| crystal | symmetry | functional | result |
|---|---|---|---|
| GaGeSe5Sr2 | Cmc21, No. 36 | r²SCAN+rVV10 | magnetic moment 0.03 μB/atom |
| Cl8FeLi6 | I4/mmm, No. 139 | r²SCAN+U | Neel temperature 1.1 K; mean field temperature 2.5 K; Curie Weiss temperature -6.3 K |
| Ca2CoO6Ta | P21/m, No. 11 | r²SCAN+U | distance to the next valence band of its spin 0.00 eV |
| Mg3RuY4 | P4/mmm, No. 123 | DFT-r2SCAN | reflectance (450 nm) 49 %; reflectance (550 nm) 50 %; reflectance (633 nm) 51 %; reflectance (650 nm) 51 % |
| Ca3EuMn2O8 | P4mm | DFT-HSE06 | theoretical band gap 0.00 eV |
| C11H18N6 | P-1, No. 2 | r²SCAN+rVV10 shifted to the HSE06 gap | refractive index at 589 nm (at 37° from a) 1.66; refractive index at 589 nm (at 53° from c) 1.67; refractive index at 589 nm (at 33° from b) 1.78 |
| BaO6OsY | P312, No. 149 | DFT-HSE06 | sizes of the largest moments within atomic spheres (Os) 0.42 μB |
| Bi5In4 | C2/m, No. 12 | r²SCAN+rVV10 | interband ε2 (0.5 eV) 230; interband ε2 (0.75 eV) 114; interband ε2 (1 eV) 67; interband ε2 (1.25 eV) 42; interband ε2 (1.5 eV) 27; interband ε2 (2 eV) 11 |
| Ba8PtZn2 | C2/m, No. 12 | r²SCAN+rVV10 | volume 50.5 Å³/atom |
| monoclinic BaIrO3 | C2/m | DFT-r2SCAN | states at the Fermi level 0.31 per eV per atom |
| In2Te3 | P-3m1, No. 164 | r²SCAN+rVV10 | nearest neighbours (In–Te) 2.87 Å |
| CaO6Rh2Te | R3, No. 146 | DFT-HSE06 | theoretical band gap 1.97 eV |
| AlHfNi6 | P4/mmm, No. 123 | DFT-r2SCAN | colour CIELAB (L*) 83; colour CIELAB (a*) 1; colour CIELAB (b*) 6; colour CIELAB (C*) 6 |
| Fe3Pt | Cmcm, No. 63 | DFT-r2SCAN | sizes of spin moments (with spin-orbit coupling, Fe) 3.04 μB; sizes of spin moments (with spin-orbit coupling, Pt) 0.53 μB; net spin moment (with spin-orbit coupling) 9.29 μB per formula unit |
| Cs2LiNp3O12 | R-3m, No. 166 | DFT-r2SCAN | theoretical least direct gap 1.14 eV; theoretical band gap with spin-orbit coupling 0.75 eV |
| MgNaP | P4/nmm, No. 129 | DFT-HSE06 | theoretical least direct gap 2.57 eV; theoretical band gap with spin-orbit coupling 2.55 eV |